First-principles data

Co2AlRh3S8 in R-3m | HSE06, on the structure from r2SCAN+rVV10 | HSE06 electronic dielectric constant: 10.22
ScSr₂LiB₄O₁₀ in P2₁/c | HSE06, on the structure from r2SCAN | HSE06 electronic dielectric constant: 2.89
GaN in Fm-3c | HSE06, on the structure from r2SCAN | HSE06 electronic dielectric constant: 3.71 [experimental value: GaN (wurtzite, P63mc): electronic permittivity 5.35 (high-frequency)]
2H-SnS₂ in P-3m1 | HSE06, on the structure from r2SCAN+rVV10 | HSE06 electronic dielectric constant: 6.45 [experimental value: electronic permittivity 5.7 (along c, infrared reflectivity)]